Simulation summary

Calculations on tetragonal PbSn (I-4m2, no. 119) with PET-MAD-S 1.6 (machine-learned potential) yield an energy of mixing from Sn and Pb in the I41/amd structure of 25.60 meV/atom.